Simulation summary

DFT (r2SCAN) predicts that CaRuSi [P4/nmm] has a formation energy of -0.72 eV per atom. r2SCAN+rVV10 gives MnSiF6 [R-3] a formation energy of -3.28 eV per atom. DFT (r2SCAN) predicts that Ba2LaNbO6 [P2_1/c] has a formation energy of -3.30 eV per atom. DFT (r2SCAN) gives VMoAl6 [P4/mmm] (treated as non-magnetic) a formation energy of -0.32 eV per atom.